La2RhSe (R-3m), (11-20) surface, 6.2 Å film by DFT-PBEsol => specific surface energy 1.10 J/m^2